crystal, symmetry, theory, result
MgTiWO6, No. 163, r2SCAN with spin–orbit coupling, energy separation of the spin-split valence bands 0.00 meV; valence-band spin-splitting strength αv 0.00 eV Å; conduction-band spin splitting 0.00 meV; CB spin-splitting coefficient α 0.00 eV Å
BaMg2In2, No. 129, r2SCAN, reflectance (λ = 450 nm) 54 %; reflectance (λ = 550 nm) 48 %; reflectance (λ = 633 nm) 51 %; reflectance (λ = 650 nm) 50 %
MoPt2-type WPt2, -, r2SCAN, mean atomic volume 15.2 Å^3/atom
Ba2Pd6AuGe, No. 12, r2SCAN, real permittivity ε′ at 633 nm 2.5; imaginary part of the relative permittivity at 633 nm 20
CoMnBr4, No. 12, r2SCAN+U+rVV10, hull distance 5 meV atom⁻¹; density 4.64 g/cm³
Sr6TeSe3S2, No. 12, r2SCAN+rVV10, S 3p orbital occupancy per atom 5.5; VBM-referenced center of mass of the occupied S 3p partial DOS -1.60 eV
CaPd2Sn, No. 166, r2SCAN, "ε″ (interband, 0.5 eV) 7.3; ε″ (interband, 0.75 eV) 4.9; ε″ (interband, 1 eV) 8.5; ε″ (interband, 1.25 eV) 5.5; ε″ (interband, 1.5 eV) 3.9; ε″ (interband, 2 eV) 3.9"
BaCa2LaAu, P4/mmm, r2SCAN, D(EF) with spin-orbit interaction 1.07 per eV per atom
Y3Ir2Si4, No. 12, r2SCAN, elastic stiffness C11 165 GPa; elastic stiffness C12 102 GPa; elastic stiffness C13 83.6 GPa; elastic stiffness C22 202 GPa; elastic stiffness C23 106 GPa; elastic stiffness C33 174 GPa
Hf4RhAu, No. 123, r2SCAN, shear elastic modulus 63.5 GPa; Young modulus 167 GPa; Poisson's ratio (μ) 0.31; density 14.4 g/cm³; bulk modulus −V(∂P/∂V) 149 GPa; elastic anisotropy (universal index) 0.31
Zr2IrAl3, No. 194, r2SCAN, electronic density of states at the Fermi level N(EF) 0.53 per eV per atom
SnGe2F6, No. 15, r2SCAN+rVV10, elastic stiffness C46 2.3 GPa